FeGa3Sc2 in #194 | r²SCAN | mean Bader charge (Sc) 1.43 e | mean Bader charge (Fe) -0.49 e | mean Bader charge (Ga) -0.79 e
Cu8InY3 in #160 | r²SCAN | absorption of a small sphere in water (400 to 700 nm) 17 μm²/μm³ | absorption of a small sphere in water (700 to 1350 nm) 5.1 μm²/μm³
CLaO in #12 | r²SCAN | shear modulus 27.0 GPa | Young's modulus 73.8 GPa | Poisson ratio 0.37 | density 5.34 g/cm³ | hydrostatic bulk modulus 88.4 GPa | universal anisotropy index 5.1
N8NbY3Zr3 in #166 | r²SCAN | interband ε2 (3 eV) 8.6 | interband ε2 (5 eV) 4.4